crystal & system & functional & remark & result \\
\hline
La-doped ZnO (P63mc, 6.25% of Zn sites substituted, 2.6×10²¹ cm⁻³) & periodic dopants in charge state q = 0, undoped lattice parameters from r2SCAN, w/o SOC & r2SCAN & not checked against measurements & doping-induced shift of the lowest sublevel of the split valence band edge -0.573 eV; spectral weight of the lowest sublevel of the split valence band edge 9 %; doping-induced shift of the second-lowest sublevel of the split valence band edge 0.043 eV; spectral weight of the second-lowest sublevel of the split valence band edge 74 % \\
3C polytype of SiC (F-43m) with aluminum substituting for 6.25% of the carbon at a dopant density of 3.0×10²¹ cm⁻³ & periodic dopants in charge state q = 0, undoped lattice parameters from r2SCAN, w/o SOC & LAK on r²SCAN geometries & not checked against measurements; its carriers are neither clearly free nor bound; the valence band edge is ill-defined & dopant-induced shift ΔE of the lowest-lying sublevel of the majority-spin valence-band edge -0.567 eV; share of the majority-spin VBM spectral weight carried by the lowest split level 61 %; doping-induced shift of the second-lowest level of the split valence band edge (majority spin) 1.427 eV; host VBM character of the second-lowest VBM-derived majority-spin level 32 % \\
P63mc 4H-SiC with 6.25% B occupancy of the C sublattice (3.0×10²¹ cm⁻³) & neutral dopants periodically arranged on quasi-cubic sites (4 Si neighbors, symmetry 3m), undoped lattice constants from r2SCAN, SOC omitted & TASK on r²SCAN geometries & not checked against measurements; another form is close in energy, and other methods may prefer it; its carriers are neither clearly free nor bound; the valence band edge is ill-defined & dopant-induced shift ΔE of the lowest-lying sublevel of the minority-spin valence-band edge -0.231 eV; spectral weight of the lowest-energy component of the split valence band maximum in the minority-spin channel 52 %; dopant-induced shift ΔE of the second-lowest sublevel of the minority-spin valence-band edge 0.966 eV; spectral weight of the 2nd-lowest sublevel of the split VB edge for minority spin 42 % \\
Al-substituted In$_2$O$_3$ (Ia-3, 6.25% of the In sublattice, dopant concentration 1.9×10²¹ cm⁻³) & neutral impurity under periodic boundary conditions, site surrounded by 6 O, site-symmetry group -3, cell held at the undoped r2SCAN lattice, without spin-orbit coupling & r2SCAN & not checked against measurements; another form is close in energy, and other methods may prefer it & doping-induced shift of the lowest sublevel of the split valence band edge -0.060 eV; spectral weight of the lowest sublevel of the split valence band edge 9 %; doping-induced shift of the second-lowest sublevel of the split valence band edge 0.075 eV; spectral weight of the second-lowest sublevel of the split valence band edge 73 % \\
GaN (P63mc) with Zn on 2.08% of the Ga sites (9.2×10²⁰ cm⁻³) & periodic array of neutral dopants, at the undoped r2SCAN lattice, no spin-orbit coupling & LAK on r²SCAN geometries & not checked against measurements & doping-induced shift of the lowest sublevel of the split valence band edge -0.349 eV; spectral weight of the lowest sublevel of the split valence band edge 11 %; doping-induced shift of the second-lowest sublevel of the split valence band edge 0.116 eV; spectral weight of the second-lowest sublevel of the split valence band edge 87 % \\
β-phase Ga$_2$O$_3$ (C2/m) at a doping level of 1.6×10²¹ cm⁻³ (Tl substituting for 4.17% of the Ga atoms) & ordered neutral dopants, site CN = 6 (O neighbors), undoped-host lattice (r2SCAN), site sym. m, w/o SOC & LAK on r²SCAN geometries & not checked against measurements & doping-induced shift of the lowest sublevel of the split valence band edge -0.169 eV; spectral weight of the lowest sublevel of the split valence band edge 13 %; doping-induced shift of the second-lowest sublevel of the split valence band edge 0.020 eV; spectral weight of the second-lowest sublevel of the split valence band edge 75 % \\
bulk SiGe (F-43m) in which 3.12% of the silicon sites are occupied by indium (impurity density 7.3×10²⁰ cm⁻³) & chemically ordered alloy, periodic neutral impurities, r2SCAN lattice of the undoped host, spin-orbit coupling neglected & TASK on r²SCAN geometries & not checked against measurements & doping-induced shift of the lowest sublevel of the split valence band edge -0.878 eV; spectral weight of the lowest sublevel of the split valence band edge 9 %; doping-induced shift of the second-lowest sublevel of the split valence band edge 0.177 eV; spectral weight of the second-lowest sublevel of the split valence band edge 89 % \\
P63mc 4H-SiC with 6.25% N occupancy of the Si sublattice (3.0×10²¹ cm⁻³) & neutral dopants periodically arranged on quasi-cubic sites (4 C neighbors, C$_s$ symmetry), undoped lattice constants from r2SCAN, SOC omitted & r2SCAN & not checked against measurements; another form is close in energy, and other methods may prefer it; the valence band edge is ill-defined & dopant-induced shift ΔE of the lowest-lying sublevel of the minority-spin valence-band edge -0.330 eV; spectral weight of the lowest-energy component of the split valence band maximum in the minority-spin channel 13 %; dopant-induced shift ΔE of the second-lowest sublevel of the minority-spin valence-band edge -0.159 eV; spectral weight of the 2nd-lowest sublevel of the split VB edge for minority spin 10 %; shift on doping of the third-lowest level into which the valence band edge splits (minority spin) 0.003 eV; spectral weight of the third-lowest level into which the valence band edge splits (minority spin) 46 % \\
P63mc 4H-SiC with 2.08% Te occupancy of the C sublattice (1.0×10²¹ cm⁻³) & periodic array of neutral dopants, site beside 4 Si (hexagonal), at the undoped r2SCAN lattice, site symmetry m, no spin-orbit coupling & HSE06 on r²SCAN geometries & not checked against measurements; another form is close in energy, and other methods may prefer it & doping-induced shift of the lowest sublevel of the split valence band edge -0.411 eV; spectral weight of the lowest sublevel of the split valence band edge 13 %; doping-induced shift of the second-lowest sublevel of the split valence band edge 0.055 eV; spectral weight of the second-lowest sublevel of the split valence band edge 45 %; shift on doping of the third-lowest level into which the valence band edge splits 0.207 eV; spectral weight of the third-lowest level into which the valence band edge splits 32 % \\
Hf-doped ZnO (P63mc, 6.25% of Zn sites substituted, 2.6×10²¹ cm⁻³) & periodic dopants in charge state q = 0, undoped lattice parameters from r2SCAN, w/o SOC & r2SCAN & not checked against measurements & doping-induced shift of the lowest sublevel of the split valence band edge -0.626 eV; spectral weight of the lowest sublevel of the split valence band edge 10 %; doping-induced shift of the second-lowest sublevel of the split valence band edge 0.042 eV; spectral weight of the second-lowest sublevel of the split valence band edge 67 % \\
3C-SiC (F-43m) with Ga on 3.12% of the C sites (1.5×10²¹ cm⁻³) & periodic array of neutral dopants, at the undoped r2SCAN lattice, no spin-orbit coupling & r2SCAN & not checked against measurements; the valence band edge is ill-defined & dopant-induced shift ΔE of the lowest-lying sublevel of the majority-spin valence-band edge -0.308 eV; share of the majority-spin VBM spectral weight carried by the lowest split level 70 %; doping-induced shift of the second-lowest level of the split valence band edge (majority spin) 1.035 eV; host VBM character of the second-lowest VBM-derived majority-spin level 26 % \\
ZnO (P63mc) with F on 1.39% of the O sites (5.9×10²⁰ cm⁻³) & periodic array of neutral dopants, at the undoped r2SCAN lattice, no spin-orbit coupling & TASK on r²SCAN geometries & not checked against measurements & doping-induced shift of the lowest sublevel of the split valence band edge -0.264 eV; spectral weight of the lowest sublevel of the split valence band edge 10 %; doping-induced shift of the second-lowest sublevel of the split valence band edge 0.013 eV; spectral weight of the second-lowest sublevel of the split valence band edge 87 % \\
GaN (P63mc) with Si on 2.08% of the N sites (9.2×10²⁰ cm⁻³) & periodic array of neutral dopants, at the undoped r2SCAN lattice, no spin-orbit coupling & TASK on r²SCAN geometries & not checked against measurements; the valence band edge is ill-defined & dopant-induced shift ΔE of the lowest-lying sublevel of the majority-spin valence-band edge -0.154 eV; share of the majority-spin VBM spectral weight carried by the lowest split level 69 %; doping-induced shift of the second-lowest level of the split valence band edge (majority spin) 0.690 eV; host VBM character of the second-lowest VBM-derived majority-spin level 25 % \\
GaAs (F-43m) with Ge on 1.56% of the As sites (3.4×10²⁰ cm⁻³) & periodic array of neutral dopants, at the undoped r2SCAN lattice, no spin-orbit coupling & LAK on r²SCAN geometries & not checked against measurements & doping-induced shift of the lowest sublevel of the split valence band edge -0.409 eV; spectral weight of the lowest sublevel of the split valence band edge 8 %; doping-induced shift of the second-lowest sublevel of the split valence band edge 0.087 eV; spectral weight of the second-lowest sublevel of the split valence band edge 91 % \\
R3m InGaZnO$_4$ with 6.25% of the O atoms replaced by F (3.1×10²¹ cm⁻³) & crystal with Ga and Zn in separate layers, periodic array of neutral dopants, site beside 1 Ga and 3 Zn, at the undoped r2SCAN lattice, site symmetry 3m, no spin-orbit coupling & HSE06 on r²SCAN geometries & not checked against measurements; another form is close in energy, and other methods may prefer it & doping-induced shift of the lowest sublevel of the split valence band edge -0.897 eV; spectral weight of the lowest sublevel of the split valence band edge 15 %; doping-induced shift of the second-lowest sublevel of the split valence band edge -0.270 eV; spectral weight of the second-lowest sublevel of the split valence band edge 58 % \\
ZnO (P63mc) with Sc on 6.25% of the Zn sites (2.6×10²¹ cm⁻³) & periodic array of neutral dopants, at the undoped r2SCAN lattice, no spin-orbit coupling & TASK on r²SCAN geometries & not checked against measurements & doping-induced shift of the lowest sublevel of the split valence band edge -0.618 eV; spectral weight of the lowest sublevel of the split valence band edge 9 %; doping-induced shift of the second-lowest sublevel of the split valence band edge -0.002 eV; spectral weight of the second-lowest sublevel of the split valence band edge 75 % \\
Zr-doped ZnO (P63mc, 6.25% of Zn sites substituted, 2.6×10²¹ cm⁻³) & periodic dopants in charge state q = 0, undoped lattice parameters from r2SCAN, w/o SOC & TASK on r²SCAN geometries & not checked against measurements & doping-induced shift of the lowest sublevel of the split valence band edge -0.631 eV; spectral weight of the lowest sublevel of the split valence band edge 9 %; doping-induced shift of the second-lowest sublevel of the split valence band edge 0.061 eV; spectral weight of the second-lowest sublevel of the split valence band edge 66 % \\
bulk InP (F-43m) in which 3.12% of the phosphorus sites are occupied by silicon (impurity density 6.1×10²⁰ cm⁻³) & periodic impurity array (q = 0), undoped r2SCAN+rVV10 latt. params., w/o SOC & HSE06 on r²SCAN geometries & not checked against measurements & doping-induced shift of the lowest sublevel of the split valence band edge -0.557 eV; spectral weight of the lowest sublevel of the split valence band edge 10 %; doping-induced shift of the second-lowest sublevel of the split valence band edge 0.166 eV; spectral weight of the second-lowest sublevel of the split valence band edge 89 % \\
InGaZnO4 (R3m) with Ta on 25% of the Zn sites (3.1×10²¹ cm⁻³) & crystal with Ga and Zn in separate layers, periodic array of neutral dopants, at the undoped r2SCAN lattice, site symmetry m, no spin-orbit coupling & HSE06 on r²SCAN geometries & not checked against measurements; another form is close in energy, and other methods may prefer it; the valence band edge is ill-defined & dopant-induced shift ΔE of the lowest-lying sublevel of the majority-spin valence-band edge -1.179 eV; share of the majority-spin VBM spectral weight carried by the lowest split level 12 %; doping-induced shift of the second-lowest level of the split valence band edge (majority spin) -1.092 eV; host VBM character of the second-lowest VBM-derived majority-spin level 13 %; shift on doping of the third-lowest level into which the valence band edge splits (majority spin) -0.387 eV; spectral weight of the third-lowest level into which the valence band edge splits (majority spin) 18 % \\
GaN:Ge (P6_3mc, N_Ge = 9.2×10²⁰ cm⁻³, substitutional on 2.08% of the N sublattice) & periodic dopants in charge state q = 0, undoped lattice parameters from r2SCAN, w/o SOC & r2SCAN & not checked against measurements; the valence band edge is ill-defined & dopant-induced shift ΔE of the lowest-lying sublevel of the majority-spin valence-band edge -0.142 eV; share of the majority-spin VBM spectral weight carried by the lowest split level 71 %; doping-induced shift of the second-lowest level of the split valence band edge (majority spin) 0.729 eV; host VBM character of the second-lowest VBM-derived majority-spin level 23 % \\
substitutionally doped 2H-MoSe$_2$ (P63/mmc, N on Se, site fraction 6.25%, N_N = 2.0×10²¹ cm⁻³) & ordered uncharged dopants in a bulk layered crystal, r2SCAN+rVV10-optimized lattice of the undoped material, spin-orbit effects ignored & HSE06 on r²SCAN+rVV10 geometries & not checked against measurements; its carriers are neither clearly free nor bound; the valence band edge is ill-defined & doping-induced shift of the lowest sublevel of the split valence band edge -0.385 eV; spectral weight of the lowest sublevel of the split valence band edge 58 %; doping-induced shift of the second-lowest sublevel of the split valence band edge 1.396 eV; spectral weight of the second-lowest sublevel of the split valence band edge 30 % \\
2H-WS2 (P63/mmc) with N on 1.56% of the S sites (5.7×10²⁰ cm⁻³) & bulk layered crystal, periodic array of neutral dopants, at the undoped r2SCAN+rVV10 lattice, no spin-orbit coupling & TASK on r²SCAN+rVV10 geometries & not checked against measurements & doping-induced shift of the lowest sublevel of the split valence band edge -0.700 eV; spectral weight of the lowest sublevel of the split valence band edge 12 %; doping-induced shift of the second-lowest sublevel of the split valence band edge 0.148 eV; spectral weight of the second-lowest sublevel of the split valence band edge 86 % \\
SiGe (F-43m) with In on 6.25% of the Ge sites (1.5×10²¹ cm⁻³) & ordered alloy, periodic array of neutral dopants, at the undoped r2SCAN lattice, no spin-orbit coupling & r2SCAN & not checked against measurements & doping-induced shift of the lowest sublevel of the split valence band edge -0.972 eV; spectral weight of the lowest sublevel of the split valence band edge 9 %; doping-induced shift of the second-lowest sublevel of the split valence band edge 0.257 eV; spectral weight of the second-lowest sublevel of the split valence band edge 88 % \\
2H-MoS2 (P63/mmc) with V on 12.5% of the Mo sites (2.3×10²¹ cm⁻³) & bulk layered crystal, periodic array of neutral dopants, at the undoped r2SCAN+rVV10 lattice, no spin-orbit coupling & LAK on r²SCAN+rVV10 geometries & not checked against measurements & doping-induced shift of the lowest sublevel of the split valence band edge -0.759 eV; spectral weight of the lowest sublevel of the split valence band edge 9 %; doping-induced shift of the second-lowest sublevel of the split valence band edge 0.267 eV; spectral weight of the second-lowest sublevel of the split valence band edge 90 % \\
Te-doped GaN (P63mc, 6.25% of N sites substituted, 2.7×10²¹ cm⁻³) & periodic dopants in charge state q = 0, undoped lattice parameters from r2SCAN, w/o SOC & LAK on r²SCAN geometries & not checked against measurements; its carriers are neither clearly free nor bound; the valence band edge is ill-defined & doping-induced shift of the lowest sublevel of the split valence band edge -0.291 eV; spectral weight of the lowest sublevel of the split valence band edge 65 %; doping-induced shift of the second-lowest sublevel of the split valence band edge 1.165 eV; spectral weight of the second-lowest sublevel of the split valence band edge 25 % \\
Si3Ge (P-4m2) with In on 4.17% of the Si sites (1.5×10²¹ cm⁻³) & ordered alloy, periodic array of neutral dopants, site beside 2 Si and 2 Ge, at the undoped r2SCAN lattice, site symmetry mm2, no spin-orbit coupling & TASK on r²SCAN geometries & not checked against measurements; another form is close in energy, and other methods may prefer it & doping-induced shift of the lowest sublevel of the split valence band edge 0.275 eV; spectral weight of the lowest sublevel of the split valence band edge 43 %; doping-induced shift of the second-lowest sublevel of the split valence band edge 0.333 eV; spectral weight of the second-lowest sublevel of the split valence band edge 42 % \\
3C polytype of SiC (F-43m) with germanium substituting for 6.25% of the carbon at a dopant density of 3.0×10²¹ cm⁻³ & periodic dopants in charge state q = 0, undoped lattice parameters from r2SCAN, w/o SOC & LAK on r²SCAN geometries & not checked against measurements & doping-induced shift of the lowest sublevel of the split valence band edge -0.674 eV; spectral weight of the lowest sublevel of the split valence band edge 41 %; doping-induced shift of the second-lowest sublevel of the split valence band edge 0.702 eV; spectral weight of the second-lowest sublevel of the split valence band edge 55 % \\
P63mc 4H-SiC with 6.25% Sn occupancy of the C sublattice (3.0×10²¹ cm⁻³) & charge-neutral periodic doping, hexagonal site bonded to 4 silicon atoms, cell fixed to the undoped r2SCAN lattice, dopant site symmetry 3m, no spin-orbit interaction & LAK on r²SCAN geometries & not checked against measurements; another form is close in energy, and other methods may prefer it; the doped cell is a semimetal & doping-induced shift of the lowest sublevel of the split valence band edge -0.336 eV; spectral weight of the lowest sublevel of the split valence band edge 69 %; doping-induced shift of the second-lowest sublevel of the split valence band edge 2.751 eV; spectral weight of the second-lowest sublevel of the split valence band edge 10 % \\
3C polytype of SiC (F-43m) with tellurium substituting for 6.25% of the carbon at a dopant density of 3.0×10²¹ cm⁻³ & periodic dopants in charge state q = 0, undoped lattice parameters from r2SCAN, w/o SOC & TASK on r²SCAN geometries & not checked against measurements & doping-induced shift of the lowest sublevel of the split valence band edge -0.994 eV; spectral weight of the lowest sublevel of the split valence band edge 19 %; doping-induced shift of the second-lowest sublevel of the split valence band edge 0.196 eV; spectral weight of the second-lowest sublevel of the split valence band edge 77 % \\
InGaZnO4 (R3m) with Ge on 25% of the Zn sites (3.1×10²¹ cm⁻³) & crystal with Ga and Zn in separate layers, periodic array of neutral dopants, at the undoped r2SCAN lattice, no spin-orbit coupling & LAK on r²SCAN geometries & not checked against measurements; the valence band edge is ill-defined & doping-induced shift of the lowest sublevel of the split valence band edge -1.015 eV; spectral weight of the lowest sublevel of the split valence band edge 25 %; doping-induced shift of the second-lowest sublevel of the split valence band edge -0.479 eV; spectral weight of the second-lowest sublevel of the split valence band edge 41 % \\
GaN (P63mc) with Zn on 1.39% of the Ga sites (6.1×10²⁰ cm⁻³) & periodic array of neutral dopants, at the undoped r2SCAN lattice, no spin-orbit coupling & r2SCAN & not checked against measurements & doping-induced shift of the lowest sublevel of the split valence band edge -0.176 eV; spectral weight of the lowest sublevel of the split valence band edge 17 %; doping-induced shift of the second-lowest sublevel of the split valence band edge 0.096 eV; spectral weight of the second-lowest sublevel of the split valence band edge 80 % \\
heavily gallium-doped 4H-SiC (P6_3mc) with 0.781% silicon-site substitution (3.8×10²⁰ cm⁻³) & charge-neutral periodic doping, hexagonal site bonded to 4 carbon atoms, cell fixed to the undoped r2SCAN lattice, dopant site symmetry 3m, no spin-orbit interaction & LAK on r²SCAN geometries & not checked against measurements; another form is close in energy, and other methods may prefer it; its carriers are neither clearly free nor bound; the valence band edge is ill-defined & doping-induced shift of the lowest sublevel of the split valence band edge -0.131 eV; spectral weight of the lowest sublevel of the split valence band edge 26 %; doping-induced shift of the second-lowest sublevel of the split valence band edge 0.090 eV; spectral weight of the second-lowest sublevel of the split valence band edge 71 % \\